First-principles data

YTi2Ru3 in P4/mmm, (110) surface, 4.4 Å film by DFT (PBEsol) -> work function 4.06 eV